First-principles data

- rhombohedral H2 Hf1 Se1 (No. 166), sheet, number of layers: 3: DFT (PBEsol) IP 5.36 eV